Computed values

SnI3F [Pnma, No. 62], at 4.5 GPa; r2SCAN+D3(BJ); hole conductivity effective mass (directional harmonic mean) 0.479 m₀
K2SrTa2O7 [I4/mmm], -3% uniaxial strain along [110]; PBEsol; hole conductivity effective mass (directional harmonic mean) 1.919 m₀; total energy per atom referenced to zero strain 8.554 meV/atom; uniaxial tensile stress (negative in compression) -6.400 GPa